Simulation summary

Cs2PbSnI6 [Pmc21] by DFT (PBE) → E_form -1.18 eV per atom
ordered In₀.₂₅Al₀.₇₅N(11-20) surface [P3m1, #156], 8.0-Å-thick slab by DFT (PBE) → E_vac − E_VBM 5.32 eV
WVSi₄(010) surface [Cmmm, #65], 7.8-Å-thick slab by optB88-vdW → electron work function 4.45 eV
In2Ga5P7 [R3m] by GFN1-xTB (tight binding) → modulus of rigidity (Hill average) 35.53 GPa, E_VRH 91.36 GPa, elastic constant C11 121.9 GPa, elastic constant C12 46.05 GPa, elastic constant C13 41.16 GPa, elastic constant C33 139.4 GPa
W2Mo [Cmme], (110) surface, 5.1 Å film by DFT (r2SCAN) → density of electronic states g(E) within roughly 0.2 eV on either side of the Fermi level 0.883 states/eV per atom
Ga₂InP₃(10-10) surface [P6₃mc, #186], 10.2-Å-thick slab by HSE06@PBE → E_vac − E_CBM 3.63 eV
2H-NbS₂ [P6₃/mmc, #194] by GFN1-xTB (tight binding) (remark: doubtful: it relaxed to a cell whose proportions differ from the given one's by over 8%) → density of electronic states g(E) within roughly 0.4 eV on either side of the Fermi level 0.988 states/eV per atom
Co₂CaAs₂ [I4/mmm, #139] by DFT (PBE) → magnetic moment per atom 0.26 μB per atom
ZnPbSSe [P3m1, #156], antimony dopant on a lead site (4-fold site), 1 in every 8 substituted by PBE+D3(BJ) (remark: doubtful: the moment doesn't fit the electron count, so bands are partly filled on this k-mesh) → net spin magnetisation per cell 0.556 μ_B, maximum atom-resolved spin moment 0.044 μ_B
Lu₂Si₃N₄O₃(100) surface [P-42₁m, #113], 7.6-Å-thick slab by DFT (PBEsol) → calculated direct band gap 1.253 eV
calcite-type NaNO₃ by HSE06@PBE → calculated maximum gap around the Fermi energy 5.117 eV, calculated energy gap between occupied and unoccupied states 5.117 eV
ZrHf₂C₃ [P-3m1, #164] by DFT (PBEsol) → atomic volume 12.4 Å^3/atom
CoFe₂V(110) surface [P4/mmm, #123], 8.1-Å-thick slab by DFT (PBEsol) (remark: doubtful) → magnetic moment per atom 1.12 μB per atom
Ga3PAs2 [Imm2], (010) surface, 12.0 Å film by DFT (r2SCAN) (remark: doubtful: it includes the strain energy of another functional's geometry) → surface energy 0.72 J m⁻²
ordered Ga₀.₅Al₀.₅As₀.₅Sb₀.₅ [P3m1, #156] by PET-OMat-S+D3(BJ) (machine-learned potential) → incompressibility 59 GPa
Cr₂CO(11-20) surface [P-6m2, #187], 8.2-Å-thick slab by AM05 (remark: doubtful: it includes the strain energy of another functional's geometry) → surface energy 2.25 J m⁻²
NbTiB₄ [P6/mmm, #191], sulfur dopant on a boron site, 1 in every 16 substituted by DFT (r2SCAN) → density of electronic states g(E) within roughly 0.4 eV on either side of the Fermi level 0.337 states/eV per atom
Pb3SnSe4 [R-3m], Ga substituting for Pb (site 2 of 2), 1 in 12 by DFT (PBE) → a 4.333 Å, length of lattice vector c 42.82 Å, average bond length at the dopant site (6 nearest neighbors) 3.037 Å, atomic volume change ΔΩ/Ω0 -1.681 %
orthorhombic NbBiO₄, chlorine dopant on an oxygen site (2-fold site), 1 in every 32 substituted by DFT (PBE) → net spin magnetisation per cell 1 μ_B, maximum atom-resolved spin moment 0.172 μ_B
Zn₂CdS₂Se(100) surface [Imm2, #44], 4.0-Å-thick slab by DFT (PBE) → E_vac − E_CBM 3.54 eV
zincblende HgSe by DFT (PBEsol) → incompressibility 51 GPa [measured: bulk modulus 50 GPa (zincblende)]
TaSiC2 [R3m], (11-20) surface, 9.6 Å film by DFT (PBE) → density of electronic states g(E) within roughly 0.2 eV on either side of the Fermi level 0.249 states/eV per atom
In3Ga2P3As2 [R3m], (11-20) surface, 4.1 Å film by DFT (PBEsol) → average nearest-neighbor distance 2.408 Å, z_max − z_min of the slab's atomic positions 2.933 Å, minimum atomic pair distance r_min 2.287 Å
ordered Zr₀.₂Ti₀.₈N(001) surface [Immm, #71], 7.6-Å-thick slab by DFT (PBE) → calculated VBM–CBM gap 0.00 eV
θ-Al2O3 [C2/m], (100) surface, 17.0 Å film by HSE06@PBE → E_vac − E_CBM 1.82 eV [measured: Al2O3 (phase not stated): electron affinity 1 eV]
W₂TaTi(010) surface [Cmm2, #35], 6.9-Å-thick slab by DFT (PBE) → density of electronic states g(E) within roughly 0.2 eV on either side of the Fermi level 1.326 states/eV per atom
Si₂CGe [P3m1, #156], gallium dopant on a silicon site (4-fold site), 1 in every 18 substituted by DFT (PBE) (remark: doubtful: it includes the strain energy of another functional's geometry) → substitution energy -0.02 eV
Al₂Ru [I4/mmm, #139], iron dopant on a ruthenium site, -0.5% biaxial strain in the (001) plane, 1/9 doping by rVV10 (remark: doubtful: it includes the strain energy of another functional's geometry) → substitution energy 0.84 eV
VAgOSe [Pmm2, #25] by hybrid DFT (HSE06) → maximum atom-resolved spin moment 1.894 μ_B
Ti2Cu [I4/mmm], (001) surface, 15.9 Å film by DFT (r2SCAN) → average nearest-neighbor distance 2.676 Å, z_max − z_min of the slab's atomic positions 13.96 Å, minimum atomic pair distance r_min 2.663 Å
BiCuSeO [P4/nmm], (100) surface, 4.0 Å film by PET-OMAD-S (machine-learned potential) → surface energy 0.46 J m⁻²
GaBNP [R3m, #160] by PET-OMAD-S+D3(BJ) (machine-learned potential) → atomic volume 11.4 Å^3/atom